Task: estimate the r2SCAN+rVV10 result for monoclinic ClF₂H₂Hg₅ (C2/m, #12).
Answer: total magnetic moment per atom 0.0 μB/atom